Calculated properties

According to HSE06, SrAs2S6 [P-31m] has a theoretical band gap Eg of 1.16 eV.
According to r2SCAN, Pd substituting for Ru in RuSn2 [I4/mcm] (1 in 8) has a substitution energy E_sub of -0.89 eV.
According to r2SCAN, S substituting for C in Ta3Al2C [P4132] (1 in 4) has a unit cell dimension a of 7.139 angstrom, an average nearest-neighbor distance at the 6-coordinate dopant site of 2.387 angstrom and a volume change per atom of 3.434 %.
At the r²SCAN+rVV10 level, BeZnSi2P4 [Ama2] (remark: doubtful: it includes the strain energy of another functional's geometry) shows a ΔEf of -0.34 eV/atom.
At the HSE06 level, CsYbI3 (cesium ytterbium iodide) [Pnma] (remark: 4f levels left out) shows a theoretical band gap Eg of 4.91 eV.
At the DD-r²SCANH level, a Nb_Mo center (site 1 of 2) in α-nickel(II) molybdate (1 out of 4) (remark: doubtful: the k-mesh, or the interpolation on it, may be too coarse) shows a theoretical E_LUMO − E_HOMO of 0.213 eV.
According to r²SCAN+D3(BJ)-ATM, a P_Sn center (6-fold site) in a sheet of ditin trioxide (Sn2O3) (1 out of 12) (remark: doubtful) has a vacuum work function of 3.34 eV.
According to AM05, an Ag_Zn center (site 4 of 6) in ordered Mg0.25Zn0.75S0.5Se0.5 [P3m1] (1 out of 18) (remark: doubtful) has a cell spin magnetic moment of 0.270 μ_B and a largest local magnetic moment (spin contribution) of 0.040 μ_B.
According to HSE06, a B_Si center in Cu2ZnSiS2Se2 [Fmm2] (1 out of 4) has a theoretical largest spacing between adjacent energy levels near the Fermi level of 2.040 eV and a theoretical E_LUMO − E_HOMO of 0.000 eV.
At the MACE-MPA-0 (machine-learned potential) level, the (101) surface of La3Cu4P4O2 [I4/mmm] (3.9 Å film) shows an E_surf of 0.88 J/m^2.
According to PBEsol, an intermetallic Ti3TaW4(100) slab [Cmm2] (film 7.9 angstroms in thickness) has an E_surf of 3.01 J/m^2.
At the MGGAC level, Pb2SnSeTe2 [P1] shows a theoretical largest spacing between adjacent energy levels near the Fermi level of 0.587 eV and a theoretical E_LUMO − E_HOMO of 0.587 eV.
At the mTASK level, a two-dimensional structure of YHBrI [P6_3mc] (layer number N = 1) (remark: doubtful) shows an electron affinity χ of 1.60 eV.
At the SOGGA level, a two-dimensional structure of ordered ZrS0.5Se1.5 shows an ionisation energy of 5.70 eV.
At the r2SCAN level, a neutral Cu interstitial in Ga6SbAs5 [P31m] (36-atom cell, from the pure elements) (remark: doubtful) shows a formation energy of 2.02 eV.
According to HSEsol, the (110) surface of HgPb2Br4 [C2/m] (4.2 Å film) has a theoretical band gap Eg of 3.08 eV.
According to r2SCAN, a (110) film of GdCu (about 12 Å thick, with Mg for the outermost Cu) has a vacuum work function of 3.82 eV.
At the r²SCAN+SOC level, intermetallic CaMg2Y3 [P4/mmm] shows a density of states within about 0.2 eV of the Fermi energy of 1.164 states/eV per atom.
According to PBEsol, Co2AgAl3 [P4/mmm] has an average volume per atom of 12.8 Å³ per atom.
According to r2SCAN, a Ga_Cd center (3-fold site) in KCd4P3 (potassium cadmium phosphide) [R-3m] (1 out of 16) has a theoretical largest spacing between adjacent energy levels near the Fermi level of 0.395 eV and a theoretical E_LUMO − E_HOMO of 0.000 eV.
According to HSE12s, a SrHSBr(11-20) slab [P6_3mc] (film 11.7 angstroms in thickness) has a theoretical lowest direct bandgap of 4.776 eV.
According to r2SCAN, a slab model of the (100) surface of intermetallic BaMgGa3 (~14 Å thick, outermost Ga replaced by Sn) has a vacuum work function of 3.66 eV.
According to SOGGA, a neutral V_Mg center (site 1 of 2) in intermetallic Mg4Pt5Cu [P4/mmm] (vs. pure elements, 40 atoms/cell) (remark: doubtful: it includes the strain energy of another functional's geometry) has a formation energy of 3.12 eV.
At the LDA level, HfZrGa2 [I41md] (remark: doubtful: it includes the strain energy of another functional's geometry) shows a ΔEf of -0.64 eV/atom.